Task: estimate the r²SCAN result for Li₃Pd₁₃ (Amm2).
Answer: net moment 0.00 μB per atom

Task: estimate the r2SCAN+U result for V2SiO4 (Fd-3m).
Answer: bulk modulus 204 GPa

Task: estimate the HSE result for FeGa8Sn7F40 (C2).
Answer: theoretical band gap 4.39 eV

Q: What does r2SCAN+rVV10 give for C4H4O3N2 (P212121)?
A: The shear modulus is 8 GPa and the Young's modulus is 20 GPa.

Q: What does r²SCAN give for YbRe₃O₁₂ (P6₃/m)?
A: The density is 5.87 g/cm³, the energy above competing phases is -100 meV/atom and the cohesive energy is 5.73 eV/atom.

Task: estimate the HSE result for nordenskiöldine (CaSn(BO₃)₂).
Answer: theoretical least direct gap 6.31 eV

Q: What does r2SCAN+rVV10 give for Tl2ZrTe3 (C2/m)?
A: The net moment is 0.00 μB per atom.

Task: estimate the r²SCAN result for the Sr₂FeCrAsO₃(102) surface (P4/nmm).
Answer: work function 3.03 eV